At the TM level, the (001) surface of ScAu3 in Pmmn (10.0 Å film) shows a work function of 4.44 eV. At the SevenNet-l3i5 (machine-learned potential) level, Y substituting for Ca in CaSnO3 in R-3 (1 in 8) shows a substitution energy E_sub of -0.73 eV. According to HSE06, K2ZrTaO6 in Fm-3m has a near-Fermi-level density of states (DOS, window half-width ≈ 0.4 eV) of 0.398 states/eV per atom. According to rev-vdW-DF2, Ga₂Ni₅Sb in I4/mmm (remark: doubtful: it includes the strain energy of another functional's geometry) has a ΔEf of -0.25 eV per atom.